DFT results

At the DFT-PBEsol level, a Ni₂Cu₃(110) slab (I4/mmm) (7.0 Å film) shows a mean distance to the nearest neighbour of 2.429 Å, a distance between the film's outermost nuclei of 5.286 Å and a shortest distance between two atoms of 2.407 Å.